Simulation summary

r2SCAN meta-GGA gives Nb3Fe5Co3Al (P3m1) a nearest neighbours (Co–Co) of 2.33 Å, a nearest neighbours (Fe–Co) of 2.35 Å, a nearest neighbours (Fe–Fe) of 2.40 Å, a nearest neighbours (Co–Al) of 2.73 Å, a nearest neighbours (Nb–Fe) of 2.77 Å and a nearest neighbours (Nb–Co) of 2.81 Å.